Q: What does DFT (r2SCAN) give for Pb substituting for In (site 2 of 2) in Sc3In2AlN6 (space group Amm2) (12.5% Pb)?
A: The a is 4.524 angstrom, the cell parameter along the b axis is 4.528 angstrom, the lattice parameter c is 13.51 angstrom, the mean distance between the dopant and its 6 nearest neighbours is 2.331 angstrom and the ΔV/V (per-atom volumes) is 1.149 %.

Q: What does DFT (r2SCAN) give for YPt4GaAl2 (space group #166)?
A: The a is 4.255 angstrom and the lattice parameter c is 25.86 angstrom.

Task: estimate the DFT (r2SCAN) result for Cl on the Pt site in PtN2 (space group #205) (on 1 of 8 sublattice sites).
Answer: a 4.900 angstrom, mean distance between the dopant and its 6 nearest neighbours 2.307 angstrom and ΔV/V (per-atom volumes) 4.557 %

Q: What does DFT (r2SCAN) give for VNi5As (space group #123)?
A: The a is 3.562 angstrom, the lattice parameter c is 6.603 angstrom, the mass density is 8.311 g/cm3, the average nearest-neighbor distance is 2.398 angstrom and the average distance from As to its 8 nearest neighbors is 2.355 angstrom.